Calculated properties

crystal & symmetry & system & method & remark & mean phonon-defect scattering rate τ⁻¹ at a frequency of 2 THz [ns⁻¹] & mean phonon-defect scattering rate τ⁻¹ at a frequency of 3 THz [ns⁻¹] & mean phonon-defect scattering rate τ⁻¹ at a frequency of 4 THz [ns⁻¹] & mean phonon-defect scattering rate τ⁻¹ at a frequency of 6 THz [ns⁻¹] & mean phonon-defect scattering rate τ⁻¹ at a frequency of 8 THz [ns⁻¹] & mean phonon-defect scattering rate τ⁻¹ at a frequency of 12 THz [ns⁻¹] \\
\hline
3C-SiC & F-43m & Bi on C's site, charge +1, no free-carrier scattering, 1e20 defects/cm³ & HSE06 (partly with r2SCAN force constants) + T-matrix and Boltzmann transport & the same calculation in r2SCAN missed its lab check on dopants that give free carriers; the defect's scattering is probably a little low & 9.4 & 1000 & 130 & 54 & 130 & 120 \\